Simulation summary

* BiGa8V7O24 (space group P-3m1): r²SCAN+U shear modulus 82 GPa, Young's modulus (Y) 218 GPa
* Co11Ga24Al (space group I4/mmm): r²SCAN shear modulus 62 GPa, Young's modulus (Y) 160 GPa
* rhombohedral Sc4Sb3S (space group R-3m): r²SCAN+rVV10 shear modulus 47 GPa, Young's modulus (Y) 118 GPa
* orthorhombic Ta2C (space group Pbcn): r²SCAN shear modulus 146 GPa, Young's modulus (Y) 373 GPa
* hexagonal HfZrAu2Ga2 (space group P-6m2): r²SCAN+rVV10 shear modulus 75 GPa, Young's modulus (Y) 193 GPa
* monoclinic NbTeSe (space group P21/m): r²SCAN+rVV10 shear modulus 22 GPa, Young's modulus (Y) 55 GPa
* tetragonal Sc2RuIn (space group P4/mmm): r²SCAN shear modulus 55 GPa, Young's modulus (Y) 139 GPa
* Bi2Ir2O7 pyrochlore: r²SCAN+rVV10 shear modulus 90 GPa, Young's modulus (Y) 236 GPa
* trigonal Sc15MnC8 (space group P3m1): r²SCAN shear modulus 33 GPa, Young's modulus (Y) 87 GPa
* B-site ordered inverse spinel NiFe2O4 (space group P4122): r²SCAN+U+rVV10 shear modulus 75 GPa, Young's modulus (Y) 199 GPa [measured: NiFe2O4 (Fd-3m): shear modulus = 73.4 GPa (polycrystal, 298 K), Young's modulus = 180 GPa]
* orthorhombic Sc3Hf2Sb3 (space group Pnma): r²SCAN+rVV10 shear modulus 53 GPa, Young's modulus (Y) 136 GPa
* Lu7FeW8O32 (space group P1): r²SCAN+U shear modulus 66 GPa, Young's modulus (Y) 174 GPa